Computed values

C₄H₈N₁₀S₈ (P-1) by rev-vdW-DF2 (remark: doubtful) → hole mass (harmonic mean over directions) 2.582 m_e
ordered Ba₀.₅Sr₀.₅ScF₅ (C2) by r²SCAN (remark: doubtful) → hole mass (harmonic mean over directions) 8.843 m_e
C₆H₄ClNO (P2₁), at 1.5 GPa by rVV10 (remark: doubtful) → hole mass (harmonic mean over directions) 3.897 m_e
TeAsI (C2/m) by rev-vdW-DF2 → hole mass (harmonic mean over directions) 0.729 m_e
KSiO₂H (Cmcm) by r²SCAN (remark: doubtful) → hole mass (harmonic mean over directions) 4.571 m_e
anti-K2NiF4-type K₄OBr₂, +2% uniaxial deformation along [110] by vdW-DF-cx (remark: doubtful) → hole mass (harmonic mean over directions) 1.539 m_e
orthorhombic zinc germanium nitride, +1.5% uniaxial deformation along [100] by r²SCAN → hole mass (harmonic mean over directions) 0.653 m_e, energy relative to the unstrained cell 2.077 meV/atom, uniaxial stress, positive in tension 4.133 GPa
Ba₂GaVO₆ (barium gallium vanadium oxide) (Fm-3m) by r²SCAN (remark: doubtful) → hole mass (harmonic mean over directions) 1.361 m_e
Mg2AlSbN4 (Pmn21), +0.75% uniaxial strain along [001] by GGA-PBEsol → hole mass (harmonic mean over directions) 1.379 m_e, energy relative to the unstrained cell 0.414 meV/atom, uniaxial stress, positive in tension 1.504 GPa
C₇H₅As (Pc) by DFT-LDA (remark: doubtful) → hole mass (harmonic mean over directions) 2.070 m_e
In2Sb4O8BrCl (I4/mmm) by GGA-PBEsol → hole mass (harmonic mean over directions) 0.669 m_e
SnF4 (C2/c) by r2SCAN+D3(BJ) (remark: doubtful) → hole mass (harmonic mean over directions) 1.686 m_e
Cs₃KRb₂Se₆ (cesium potassium rubidium selenide) (Imm2) by GGA-PBEsol → hole mass (harmonic mean over directions) 1.919 m_e
ZnSnCl₆ (zinc tin chloride) (P3) by GGA-PBEsol → hole mass (harmonic mean over directions) 1.702 m_e, energy relative to the R-3 order 12.24 meV/atom
BaAl2Fe2O7 (P63/m), at 4.5 GPa by HSE (remark: doubtful) → hole mass (harmonic mean over directions) 1.679 m_e
LaLu₂TaO₇ (lanthanum lutetium tantalum oxide) (Cmcm) by r²SCAN → hole mass (harmonic mean over directions) 1.487 m_e, median energy of the optical transitions 9.189 eV